Within HSE06@PBE, a sheet of 1T-PtS2 in P-3m1 (2 layers) is found to have an E_vac − E_VBM of 6.18 eV.

An atomically thin sheet of Bi2Sb2SeSTe4 was studied in r2SCAN+D3(BJ) (remark: doubtful), where its E_vac − E_VBM equals 5.95 eV.

The (001) surface of rock-salt RbCl in Fm-3m (6.5 Å film) was studied in PBE, where its E_vac − E_VBM equals 5.96 eV.

An atomically thin sheet of W2MoS3Se3 in Cm, No. 8 (2 monolayers) was studied in rev-vdW-DF2 (remark: doubtful), where its E_vac − E_VBM equals 5.51 eV.